Computed values

Formula, Symmetry, Case, Method, Remark, Ionization potential [eV]
ilmenite-type ZnSnO3, R-3, "(0001) surface, 14.3 Å film", PBE, -, 6.87
Ge4SSe3, Pmc21, "sheet, 2 layers", rev-vdW-DF2, doubtful, 4.83
SiO2, -, "(0001) film, about 9 Å thick, with S for the outermost O", WC, -, 7.12
(010) In3PSb2 surface, Imm2, film 20.1 angstroms in thickness, r²SCAN, -, 4.76
(11-20) ordered InP0.5As0.5 surface, P3m1, film 8.6 angstroms in thickness, PBE, -, 5.23
(11-20) ordered In0.5Al0.5P0.5Sb0.5 surface, R3m, film 4.3 angstroms in thickness, HSE06@PBE, -, 5.68
InGa4Sb5, R3m, "(11-20) surface, 4.4 Å film", PBEsol, -, 4.84
(110) chalcopyrite In0.5Ga0.5P surface, -, film 8.0 angstroms in thickness, PBEsol, -, 5.30